DFT results

Crystal	System	Theory	Result
third transition state in the aqueous cleavage of the Si-O bond of Si(OSiH3)3-OSiH3 (a cluster model of SiO2) by two HF	3 further explicit waters, etchant at 1 mol/L, its parts already together, associative path; at this point: Si-O breaks	B3LYP-D4/C-PCM	Si–O(leaving group) distance 2.178 Å; magnitude of the imaginary wavenumber 77 1/cm
transition state 1 of aqueous Si-O bond cleavage in Si(OSiH3)(OH)F-OSiH3, modelling SiO2, by OH⁻ as the attacking anion with N(CH3)4⁺ as the cation	3 further explicit waters, etchant at 1 mol/L, its parts already together, associative path; at this point: Si-O forms and 2 H transfers	B3LYP-D4/C-PCM	Si–O(leaving group) distance 1.641 Å; magnitude of the imaginary wavenumber 144 1/cm; length of the forming Si–O bond 2.258 Å; angle between the incoming and leaving groups at the reaction center 82 degrees
second transition state in the aqueous cleavage of the Si-O bond of Si(OH)3-OPO(OH)2 (a cluster model of phosphosilicate glass) by H2F3⁻	3 further explicit waters, etchant at 1 mol/L, associative path; at this point: 2 H transfers	B3LYP-D4/C-PCM	Si–O(leaving group) distance 1.709 Å; magnitude of the imaginary wavenumber 671 1/cm
first intermediate in the aqueous cleavage of the Si-O bond of Si((CH2)3NH2)(OH)2-OSiH3 (a cluster model of a low-k film or a silane's monolayer) by acid hydrolysis with H3O⁺	3 further explicit waters, etchant at 1 mol/L, associative path; at this point: adduct	B3LYP-D4/C-PCM	Si–O(leaving group) distance 1.736 Å
first intermediate in the aqueous cleavage of the Si-O bond of Si(OH)3-OC2H5 (a cluster model of deposited SiO2) by water (helped by H3PO4)	3 further explicit waters, etchant at 1 mol/L, associative path; at this point: adduct	B3LYP-D4/C-PCM	Si–O(leaving group) distance 1.841 Å
third transition state in the aqueous cleavage of the Si-O bond of Si(OH)3-OH by H2PO4⁻	3 further explicit waters, etchant at 1 mol/L, associative path; at this point: Si-O breaks	B3LYP-D4/C-PCM	Si–O(leaving group) distance 2.218 Å; magnitude of the imaginary wavenumber 103 1/cm
the third intermediate in the aqueous cleavage of the Si-O bond of SiF3-OAl(OH)3⁻ (a cluster model of a silicate of Al) by HF	3 further explicit waters, etchant at 1 mol/L, associative path; at this point: adduct	B3LYP-D4/C-PCM	Si–O(leaving group) distance 1.857 Å
first transition state in the aqueous cleavage of the Si-O bond of Si(OH)3-OC(O)CH3 (a cluster model of deposited SiO2) by F⁻	3 further explicit waters, etchant at 1 mol/L, associative path; at this point: Si-F forms	B3LYP-D4/C-PCM	Si–O(leaving group) distance 1.712 Å; magnitude of the imaginary wavenumber 164 1/cm; length of the forming Si–F bond 2.342 Å; angle between the incoming and leaving groups at the reaction center 176 degrees
second intermediate of the Si(OSiH3)(OH)2–OSiH3 cluster (modelling SiO2) during hydrolytic cleavage of its Si–O bond in water	4 further explicit waters, in pure water, associative path; at this point: adduct	B3LYP-D4/C-PCM	Si–O(leaving group) distance 1.803 Å
intermediate in the aqueous cleavage of the Si-O bond of SiH2(SiH3)-OH (a cluster model of silicon) by water (helped by H3PO4)	3 further explicit waters, etchant at 1 mol/L, associative path; at this point: adduct	B3LYP-D4/C-PCM	Si–O(leaving group) distance 1.900 Å
first transition state in the aqueous cleavage of the Si-O bond of Si(CH3)(OH)2-OSiH3 (a cluster model of a low-k organosilicate) by H2O2 (keeping its O-O bond)	3 further explicit waters, etchant at 1 mol/L, associative path; at this point: Si-O forms and 2 H transfers	B3LYP-D4/C-PCM	Si–O(leaving group) distance 1.739 Å; magnitude of the imaginary wavenumber 667 1/cm; length of the forming Si–O bond 1.922 Å; angle between the incoming and leaving groups at the reaction center 170 degrees
second saddle point on the path by which H3PO4 and H3O⁺ together cleave the Si–O bond of the SiO2 model compound Si(OSiH3)(OH)F-OSiH3 in water	3 further explicit waters, etchant at 1 mol/L, its parts already together, associative path; at this point: H transfer	B3LYP-D4/C-PCM	Si–O(leaving group) distance 1.795 Å; magnitude of the imaginary wavenumber 407 1/cm
second transition state in the aqueous cleavage of the Si-O bond of Si(OH)2-O in the ring Si(OH)2O(SiH2O)3 (a cluster model of SiO2) by water (helped by NH3)	3 further explicit waters, etchant at 1 mol/L, associative path; at this point: Si-O breaks	B3LYP-D4/C-PCM	Si–O(leaving group) distance 2.246 Å; magnitude of the imaginary wavenumber 178 1/cm
fourth transition state in the aqueous cleavage of the Si-O bond of SiF3-OH by water (helped by H3PO4)	3 further explicit waters, etchant at 1 mol/L, associative path; at this point: Si-O breaks	B3LYP-D4/C-PCM	Si–O(leaving group) distance 2.195 Å; magnitude of the imaginary wavenumber 135 1/cm
second transition state in the aqueous cleavage of the Si-O bond of Si(OH)3-OGe(OH)3 (a cluster model of SiGe's oxide) by HF with H3PO4	3 further explicit waters, etchant at 1 mol/L, its parts already together, associative path; at this point: H transfer	B3LYP-D4/C-PCM	Si–O(leaving group) distance 1.821 Å; magnitude of the imaginary wavenumber 485 1/cm
second intermediate in the aqueous cleavage of the Si-O bond of Si(NH2)(OH)2-OSiH3 (a cluster model of silicon oxynitride) by H2F3⁻	3 further explicit waters, etchant at 1 mol/L, associative path; at this point: adduct	B3LYP-D4/C-PCM	Si–O(leaving group) distance 1.769 Å